Calculations on a Ga atom (bonded to 5 O at 1.85 to 2.09 Å) in amorphous In-Ga-Zn oxide (In:Ga:Zn = 10:1:1) (defect-free, quenched sample 4) with r2SCAN with semicore states (remark: such values missed their lab check; a learned potential made the glass) yield a C_Q (e²qQ/h) of ⁷¹Ga of 11.7 MHz.
Calculations on a Ga atom (bonded to 4 O; 3.29 Å from the defect) at an O vacancy holding two H (charge 0; as two H on metals; the missing O was bonded to 1 In, 1 Ga and 2 Zn; nearest metals Zn at 1.7 Å, Ga at 1.9 Å, Zn at 2.3 Å, In at 2.4 Å and Zn at 3.5 Å) in amorphous 1:3:2 indium-gallium-zinc oxide with HSE06 on r2SCAN geometries (remark: such values missed their lab check; a learned potential made the glass) yield a C_Q (e²qQ/h) of ⁷¹Ga of 8.7 MHz.
Calculations on wz-GaN with a cation-site Gd concentration of 8.33% ((0001)-oriented film at +3% biaxial strain, single Ga₄₄Gd₄N₄₈ special quasirandom structure, lowest unconstrained polarization-switching path found for 48 formula units) with r2SCAN+rVV10 (remark: 4f levels left out) yield a V/N_cation at the transition state of 24.86 Å³, a c/a (TS) of 1.552 and a calculated band gap Eg (at the transition state) of 1.73 eV.
Calculations on an O atom (bonded to 1 In and 3 Zn; to 3 Zn without the defect; 3.48 Å from the defect) at interstitial H (charge -1; as a hydroxyl; nearest metals Zn at 2.5 Å, Zn at 2.6 Å, Zn at 2.7 Å, Ga at 2.8 Å and Ga at 2.8 Å) in amorphous 1:3:6 indium-gallium-zinc oxide with HSE06 on r2SCAN geometries (remark: such values missed their lab check; a learned potential made the glass; metals trap two of the electrons, and in HSE06 such forms are almost never as stable as charge +1) yield a C_Q(¹⁷O) of 3.36 MHz.
With rev-vdW-DF2//r2SCAN+rVV10, we obtain for the reaction N(g) → N(surface) on N-covered Ni(100) at a coverage of 12.5 N atoms/nm², starting from the clean surface (0.96 nm² surface cell) (remark: r2SCAN+rVV10 missed its lab check; a lower structure may exist; a rebuilt layer, which a real surface needn't reach; its electronic state is in doubt; the slab may be too thin) a mean energy of reaction for building up this coverage from zero of -5.67 eV.
Calculations on the gas-phase reaction Ba(dmae)2 → Ba(dmae) + dmae (dmae: 2-dimethylaminoethoxo) with PBE0-D3(BJ) (remark: not checked against measurements) yield a bond dissociation enthalpy at 298 K of 401.6 kJ/mol and an entropy change of the reaction at 298 K and 1 bar of 211 J/(mol K).
With LDA, we obtain for an anatase TiO₂ supercell of 8 formula units with 1 Ti replaced by Zn and 1 O vacancy (most stable configuration found, fully relaxed cell, Cm symmetry, parent anatase axes a ≤ b) (remark: the same calculation in r2SCAN+rVV10 missed its lab check; the cell is polar, so this may be a frozen ferroelectric's response) a soft-mode frequency ωs in the a direction of 292 cm⁻¹, a frequency of the soft mode polarized along b of 38 cm⁻¹, a soft TO mode frequency for E ∥ c of 278 cm⁻¹, a soft-mode dielectric strength normalised to the sum over all polar phonons (E ∥ a) of 0.26, a relative contribution of the soft mode to the lattice dielectric constant along b of 0.15 and a Δε_soft/ε_ion along c of 0.10.
Calculations on the threading mixed (a+c) dislocation in InN (space group P63mc) (Burgers vector 1/3⟨11-23⟩, line along [0001], glide plane (1-100), core structure: 5/7 ring, dipole array with cores 21 Å apart) with r²SCAN (remark: not checked against measurements; the cell has little or no gap, so it may not be converged) yield a d_min(In-N) at the core of 2.09 angstrom and a maximum In–N bond length at the dislocation core of 2.43 angstrom.